Computed values

We ran PBEsol on MnFe2ZnN [P4/mmm] (+1% biaxial strain in the (110) plane) and found that its lowest optical phonon at the zone centre (negative if imaginary) is 159.3 cm⁻¹. We ran PET-MAD-S 1.6 (machine-learned potential) on Hf2RuN3 [Immm] (on the lattice of Hf2NbN3) and found that its lowest optical phonon at the zone centre (negative if imaginary) is -196.1 cm⁻¹. When ordered Sc2Hf0.5Zr0.5Co3 [I4/mmm] is calculated with SevenNet-0 (machine-learned potential), the lowest optical phonon at the zone centre (negative if imaginary) is -26.40 cm⁻¹. When Ti2Mo2C3 [C2/m] (+0.75% biaxial strain in the (001) plane) is calculated with PBEsol, the lowest optical phonon at the zone centre (negative if imaginary) is 187.4 cm⁻¹. We ran PBEsol on Co2RhAl [P4/mmm] and found that its lowest optical phonon at the zone centre (negative if imaginary) is 127.8 cm⁻¹. We ran r²SCAN on Ba3AsBr3 [Pm-3m] (on the lattice of Sr3AsBr3) and found that its lowest optical phonon at the zone centre (negative if imaginary) is -33.73 cm⁻¹ and its birefringence (extraordinary less ordinary index) is 0.000. We ran r²SCAN on ZnPt2In [Pmm2] and found that its lowest optical phonon at the zone centre (negative if imaginary) is 42.89 cm⁻¹. We ran PBEsol on OsAs4 [C222_1] and found that its lowest optical phonon at the zone centre (negative if imaginary) is 94.35 cm⁻¹.